r2SCAN gives CsOsIrP2 (I-4m2) a permittivity at 633 nm (ε1) of 13 and a permittivity at 633 nm (ε2) of 9.0.
r2SCAN+U shifted to the HSE06 gap gives BaV4O9 (P2/c) a refractive index at 589 nm (at 43° from c) of 2.15, a refractive index at 589 nm (along b) of 2.45 and a refractive index at 589 nm (at 21° from a) of 2.46.
r2SCAN+rVV10 predicts that Gd2NBr3 (P-1) has a hole mass (along [101]) of 1.0 m_e and a hole mass (at 7° from the normal to the ac plane) of 24 m_e.
r2SCAN+rVV10 gives Ag2Ga12Te19 (P1) a mean Bader charge (Ag) of 0.23 e, a mean Bader charge (Ga) of 0.68 e and a mean Bader charge (Te) of -0.45 e.